Within r2SCAN+U, SrCu3Ge4O12 (Im-3) is found to have a theoretical density of 6.60 g/cm3 and an energy above the convex hull of competing phases of 45 meV atom⁻¹.

CrB-type YCo (Cmcm) was studied in r2SCAN meta-GGA, where its theoretical density equals 5.87 g/cm3, its energy above the convex hull of competing phases equals 17 meV atom⁻¹, its cohesive energy (E_coh) equals 4.52 eV atom⁻¹ and its total density of states (TDOS) at E_F equals 0.26 per eV per atom.

Within r2SCAN+rVV10, Ca2Ni3Ge (R-3m) is found to have a theoretical density of 5.80 g/cm3, an energy above the convex hull of competing phases of 54 meV atom⁻¹, a cohesive energy (E_coh) of 4.18 eV atom⁻¹ and a total density of states (TDOS) at E_F of 0.56 per eV per atom.

AuCl (I4_1/amd) was studied in r2SCAN meta-GGA, where its theoretical density equals 7.46 g/cm3 and its cohesive energy (E_coh) equals 2.68 eV atom⁻¹. Experimentally, it has a density of 7.57 g/cm³ and a cohesive energy of 526 kJ/mol (heats of formation).

Ag3TaSe4 (P-43m) was studied in r2SCAN+rVV10, where its theoretical density equals 5.85 g/cm3, its energy above the convex hull of competing phases equals 11 meV atom⁻¹ and its cohesive energy (E_coh) equals 4.01 eV atom⁻¹.

Within r2SCAN+rVV10, InSi2P (Pmm2) is found to have a theoretical density of 3.72 g/cm3, an energy above the convex hull of competing phases of 55 meV atom⁻¹ and a cohesive energy (E_coh) of 4.08 eV atom⁻¹.

TiNb2Te (P4/nmm) was studied in r2SCAN+rVV10, where its theoretical density equals 7.37 g/cm3, its energy above the convex hull of competing phases equals 67 meV atom⁻¹, its cohesive energy (E_coh) equals 5.58 eV atom⁻¹ and its total density of states (TDOS) at E_F equals 0.73 per eV per atom.

Ba2Te7O16 (Cm) was studied in r2SCAN meta-GGA, where its theoretical density equals 4.83 g/cm3, its energy above the convex hull of competing phases equals 109 meV atom⁻¹ and its cohesive energy (E_coh) equals 4.01 eV atom⁻¹.

Ca4AuTe3 (Pm-3m) was studied in r2SCAN meta-GGA, where its theoretical density equals 4.89 g/cm3, its energy above the convex hull of competing phases equals 146 meV atom⁻¹, its cohesive energy (E_coh) equals 3.83 eV atom⁻¹ and its total density of states (TDOS) at E_F equals 0.45 per eV per atom.

wolframite-type ScTaO4 (P2/c) (no spin) was studied in r2SCAN+U, where its theoretical density equals 6.89 g/cm3.

CsFe4Te4 (C2/m) was studied in r2SCAN meta-GGA, where its theoretical density equals 5.72 g/cm3, its energy above the convex hull of competing phases equals 107 meV atom⁻¹, its cohesive energy (E_coh) equals 3.44 eV atom⁻¹ and its total density of states (TDOS) at E_F equals 0.52 per eV per atom.

BiRhS (P2_13) was studied in r2SCAN+rVV10, where its theoretical density equals 9.79 g/cm3, its energy above the convex hull of competing phases equals -76 meV atom⁻¹ and its cohesive energy (E_coh) equals 4.34 eV atom⁻¹. When BiRhS (P213) is measured, the density is 9.88 g/cm³ (pyrite-type derivative, 298 K, X-ray density).

Na8LiSr(CN2)5(N3) (P4/mmm) was studied in r2SCAN meta-GGA, where its theoretical density equals 2.24 g/cm3 and its cohesive energy (E_coh) equals 4.57 eV atom⁻¹.

La2BiOF (I-4m2) was studied in r2SCAN meta-GGA, where its theoretical density equals 7.67 g/cm3, its energy above the convex hull of competing phases equals 67 meV atom⁻¹ and its cohesive energy (E_coh) equals 5.73 eV atom⁻¹.

ordered In0.75Al0.25Se (P3m1) was studied in r2SCAN meta-GGA, where its theoretical density equals 4.84 g/cm3, its energy above the convex hull of competing phases equals 60 meV atom⁻¹ and its cohesive energy (E_coh) equals 3.32 eV atom⁻¹.

Within r2SCAN+rVV10, ordered Cs0.5K0.5SbS2 (C2) is found to have a theoretical density of 3.46 g/cm3, an energy above the convex hull of competing phases of 38 meV atom⁻¹ and a cohesive energy (E_coh) of 3.29 eV atom⁻¹.

Within r2SCAN+rVV10, ZnTaWN3 (R3m) is found to have a theoretical density of 12.44 g/cm3, an energy above the convex hull of competing phases of 93 meV atom⁻¹ and a cohesive energy (E_coh) of 6.17 eV atom⁻¹.

Within r2SCAN meta-GGA, TmAsS (Pnma) is found to have a theoretical density of 7.68 g/cm3, an energy above the convex hull of competing phases of -39 meV atom⁻¹ and a total density of states (TDOS) at E_F of 0.01 per eV per atom.

Bi2FeGaO6 (Pc) was studied in r2SCAN+U, where its theoretical density equals 8.60 g/cm3 and its energy above the convex hull of competing phases equals 31 meV atom⁻¹.

Nb5TlPb2Te2 (P4/mmm) was studied in rev-vdW-DF2, where its theoretical density equals 9.41 g/cm3, its energy above the convex hull of competing phases equals 54 meV atom⁻¹ and its total density of states (TDOS) at E_F equals 0.93 per eV per atom.

NaAgGaAlO4 (P3m1) was studied in r2SCAN+rVV10, where its theoretical density equals 5.74 g/cm3, its energy above the convex hull of competing phases equals 12 meV atom⁻¹ and its cohesive energy (E_coh) equals 4.96 eV atom⁻¹.

Within r2SCAN meta-GGA, TlCuS (P4/nmm) is found to have a theoretical density of 7.79 g/cm3, an energy above the convex hull of competing phases of 22 meV atom⁻¹ and a cohesive energy (E_coh) of 3.31 eV atom⁻¹.

Within r2SCAN+rVV10, KTl2LaS3 (P21/m) is found to have a theoretical density of 5.24 g/cm3, an energy above the convex hull of competing phases of 24 meV atom⁻¹ and a cohesive energy (E_coh) of 4.13 eV atom⁻¹.

YRh3Ga2 (Imma) was studied in r2SCAN meta-GGA, where its theoretical density equals 8.85 g/cm3, its energy above the convex hull of competing phases equals 13 meV atom⁻¹, its cohesive energy (E_coh) equals 5.19 eV atom⁻¹ and its total density of states (TDOS) at E_F equals 0.50 per eV per atom.